Calculated properties

formula  symmetry  system  method  remark  isotropic ⁹¹Zr hyperfine coupling a [MHz]
HfZrO4  Pc  Ta on Hf's site, polar orthorhombic phase, Hf and Zr in alternate (001) planes, charge -1, spin 1, about C1 symmetry, nucleus: Zr with 7 O at 2.05 to 2.33 Å, 3.36 Å from the atom with the most spin  PBEsol on HSE06 geometries  hardly checked against measurements for such a metal; the isotropic part is numerically unsure by about 3 MHz; the isotropic part lacks core polarization  4.48